Calculated properties

- NaSr2InCl6 (#146): r²SCAN+rVV10 electron effective mass m* 1.20 m0
- RbScO2 (#194): DFT-r2SCAN electron effective mass m* 0.69 m0
- Rb2Tb2ZrS6 (#12): r²SCAN+rVV10 electron effective mass m* 0.76 m0
- Cd5O4(OH)2 (#164): r²SCAN+rVV10 electron effective mass m* 0.22 m0
- K2Hg3Ge2Se8 (#41): r²SCAN+rVV10 electron effective mass m* 0.31 m0
- chalcopyrite BeSiN2: DFT-r2SCAN electron effective mass m* 0.36 m0
- Ba4Mn3O10 (#64): r²SCAN+U electron effective mass m* 18.00 m0
- C10H12O8 (#2): r²SCAN+rVV10 electron effective mass m* 8.10 m0
- K2TaH7 (#15): DFT-r2SCAN electron effective mass m* 1.50 m0
- RbCrP2Se2S5 (#5): r²SCAN+rVV10 electron effective mass m* 3.90 m0
- CaMg7Si8O24 (#1): DFT-r2SCAN electron effective mass m* 0.45 m0
- RbNbS3 (#36): r²SCAN+rVV10 electron effective mass m* 0.98 m0
- C14H16CuN8O10 (#2): r²SCAN+rVV10 electron effective mass m* 4.80 m0
- KCdAu3(CN)6 (#149): DFT-r2SCAN electron effective mass m* 0.40 m0
- TlAgSr2Br6 (#146): r²SCAN+rVV10 electron effective mass m* 0.79 m0
- In2AlSb3 (#119): r²SCAN+rVV10 electron effective mass m* 0.06 m0
- CsAcSe2 (R-3m): r²SCAN+rVV10 electron effective mass m* 0.52 m0
- Ba2SbI (R-3m): r²SCAN+rVV10 electron effective mass m* 0.41 m0
- NiSnF6 (#12): r²SCAN+U electron effective mass m* 0.60 m0
- K3NaHf2S6 (C2/m): DFT-r2SCAN electron effective mass m* 1.10 m0
- Rb3Ce2AcTe6 (#12): r²SCAN+rVV10 electron effective mass m* 31.00 m0
- CaMn2O4 (#62): r²SCAN+U electron effective mass m* 1.90 m0
- Li8CuN3 (#12): DFT-r2SCAN electron effective mass m* 0.32 m0
- GaSbS3 (#14): r²SCAN+rVV10 electron effective mass m* 0.97 m0